Computed values

* RuAg2Zn5 in C2/m, Ga substituting for Zn (next to 4 Ru and 8 Zn), 1 in 20: HSE06 (remark: doubtful: the average over energy may be far from the value at the Fermi level itself, and can even change the other way) near-Fermi-level density of states (DOS, window half-width ≈ 0.4 eV) 0.290 states/eV per atom
* Y2OsNiGe4 in #6: HSE06 (remark: doubtful: this method may have relaxed the cell to another structure than the given one) near-Fermi-level density of states (DOS, window half-width ≈ 0.4 eV) 0.366 states/eV per atom
* TiZnGa in #194, Cd on the Zn site, x_Cd = 8.33%: PBEsol near-Fermi-level density of states (DOS, window half-width ≈ 0.4 eV) 0.492 states/eV per atom
* TaW2Mo in #44, neutral W-on-Mo antisite, calculated in a cell of 36 atoms: BEEF-vdW near-Fermi-level density of states (DOS, window half-width ≈ 0.4 eV) 0.429 states/eV per atom
* RhNiAl2 in #123, Pt on the Rh site (next to 8 Al and 6 Ni), x_Pt = 16.7%: PBEsol near-Fermi-level density of states (DOS, window half-width ≈ 0.4 eV) 0.518 states/eV per atom
* Ni2In3 in P-3m1, Ru substituting for In (11-fold site), 1 in 18: PBEsol near-Fermi-level density of states (DOS, window half-width ≈ 0.4 eV) 0.495 states/eV per atom
* WMo7N4 in Pmm2, neutral Mo vacancy (site 6 of 7), 24-atom cell: PBEsol near-Fermi-level density of states (DOS, window half-width ≈ 0.4 eV) 0.542 states/eV per atom
* Ta4Pt5Zn in #123, Pd on the Pt site (site 1 of 3), x_Pd = 10%: vdW-DF2 near-Fermi-level density of states (DOS, window half-width ≈ 0.4 eV) 0.531 states/eV per atom
* Ti3TaCo8 in #115, Fe on the Co site (site 1 of 2), x_Fe = 6.25%: PBEsol near-Fermi-level density of states (DOS, window half-width ≈ 0.4 eV) 1.389 states/eV per atom, spin polarization near EF -6.68 %, largest single-site spin moment (m_max) 1.131 μ_B
* B1 ZrN, Sb on the Zr site, 1/16 substitution: HSE06 near-Fermi-level density of states (DOS, window half-width ≈ 0.4 eV) 0.264 states/eV per atom
* Mn4Ir2Rh4Pt2AlGa3 in #42: PBEsol near-Fermi-level density of states (DOS, window half-width ≈ 0.4 eV) 0.393 states/eV per atom, spin polarization near EF 36.07 %, largest single-site spin moment (m_max) 3.642 μ_B, ΔH_mix relative to Mn2IrRh2PtAl2 (P-4m2) and Mn2IrRh2PtGa2 (P-4m2) -0.654 meV per atom
* Mg7Sc in I4/mmm, neutral Sc-on-Mg antisite (next to 10 Mg and 2 Sc), 72-atom cell: vdW-DF2 near-Fermi-level density of states (DOS, window half-width ≈ 0.4 eV) 0.603 states/eV per atom
* Au3Cu4InSn8 in #156: AM05 near-Fermi-level density of states (DOS, window half-width ≈ 0.4 eV) 0.398 states/eV per atom
* La3Pd5Si in #12: HSE06 near-Fermi-level density of states (DOS, window half-width ≈ 0.4 eV) 0.396 states/eV per atom
* MoSi2-type Au2Al in I4/mmm, Sn substituting for Al, 1 in 16: rev-vdW-DF2 near-Fermi-level density of states (DOS, window half-width ≈ 0.4 eV) 0.244 states/eV per atom
* MnRu4Ir in Pm: r²SCAN near-Fermi-level density of states (DOS, window half-width ≈ 0.4 eV) 0.928 states/eV per atom, spin polarization near EF 8.64 %, largest single-site spin moment (m_max) 3.126 μ_B
* Cu2GeS3 in #44, Au on the Ge site, 1/5 substitution: HSE06 near-Fermi-level density of states (DOS, window half-width ≈ 0.4 eV) 0.228 states/eV per atom
* SrAuBi in #216: HSE06 near-Fermi-level density of states (DOS, window half-width ≈ 0.4 eV) 0.077 states/eV per atom
* NbWIrO9 in P3: HSE03 near-Fermi-level density of states (DOS, window half-width ≈ 0.4 eV) 0.267 states/eV per atom
* ScFeSi in #129, neutral Sc interstitial, calculated in a cell of 24 atoms: AM05 near-Fermi-level density of states (DOS, window half-width ≈ 0.4 eV) 0.770 states/eV per atom
* TiMn2Al in #123, Co on the Mn site, 1/16 substitution: PBEsol near-Fermi-level density of states (DOS, window half-width ≈ 0.4 eV) 0.725 states/eV per atom, spin polarization near EF -53.92 %, cell spin magnetic moment 20.85 μ_B, largest single-site spin moment (m_max) 1.737 μ_B
* Zr3Nb4N7 in Cm: MS-PBEl near-Fermi-level density of states (DOS, window half-width ≈ 0.4 eV) 0.286 states/eV per atom
* CaZnIn in #62, Ga on the In site, 1/8 substitution: r²SCAN near-Fermi-level density of states (DOS, window half-width ≈ 0.4 eV) 0.385 states/eV per atom
* Nb2Pd9Zn in #123, neutral vacant Pd site (site 2 of 4), calculated in a cell of 24 atoms: r2SCAN+D3(BJ) (remark: doubtful: the average over energy may be far from the value at the Fermi level itself, and can even change the other way) near-Fermi-level density of states (DOS, window half-width ≈ 0.4 eV) 0.469 states/eV per atom
* Hf4TaSe5Te5 in P3m1, Bi substituting for Hf (site 4 of 4), 1 in 12: r2SCAN+D3(BJ)-ATM near-Fermi-level density of states (DOS, window half-width ≈ 0.4 eV) 0.279 states/eV per atom
* TiV3C2Ge2 in #156, Al on the Ge site (6-fold site), 1/8 substitution: r²SCAN near-Fermi-level density of states (DOS, window half-width ≈ 0.4 eV) 0.579 states/eV per atom
* Sc3Ru2Ni in P4/mmm, Zn substituting for Ni, 1 in 4: HSE06 near-Fermi-level density of states (DOS, window half-width ≈ 0.4 eV) 0.367 states/eV per atom
* BaTaO3 in #221: LDA near-Fermi-level density of states (DOS, window half-width ≈ 0.4 eV) 0.221 states/eV per atom, G_Hill 102.7 GPa, isotropic Young's modulus in the Voigt–Reuss–Hill (VRH) scheme 264.9 GPa, c11 414.1 GPa, c12 108.3 GPa, c44 78.28 GPa
* Sr2PtCu3As4 in #115, Pb on the As site (site 2 of 3), x_Pb = 25%: rSCAN near-Fermi-level density of states (DOS, window half-width ≈ 0.4 eV) 0.333 states/eV per atom
* Hf3ZrTi2N6 in #123, neutral vacant N site (next to 2 Hf and 4 Ti), calculated in a cell of 48 atoms: r2SCAN+SOC near-Fermi-level density of states (DOS, window half-width ≈ 0.4 eV) 0.377 states/eV per atom
* Ta11Nb in Cmmm: PBEsol near-Fermi-level density of states (DOS, window half-width ≈ 0.4 eV) 1.316 states/eV per atom
* Rh4Cu2Ag3 in #71: r2SCAN+rVV10 near-Fermi-level density of states (DOS, window half-width ≈ 0.4 eV) 1.145 states/eV per atom